Crystal, Symmetry, System, Functional, Remark, Phonon frequency at 50% cumulative lattice thermal conductivity [THz], Mean free path below which phonons carry 50% of the heat [nm]
3C-carborundum, "F4̄3m, No. 216", "Ca_C, BTE-RTA, T = 300 K, n_def = 1×10²⁰ cm⁻³, defect charge +3, spin moment 1 μB, off-site Ca, scattering by free carriers excluded", PBEsol (partly with r2SCAN force constants) + T-matrix and Boltzmann transport, "the same calculation in r2SCAN missed its lab check on dopants that give free carriers; the defect's scattering is probably a little low; leaves out scattering by the defect's spin or reorientation; may not be converged in the phonon mesh; from a small supercell, whose images affect the defect strongly", 1.8, 3100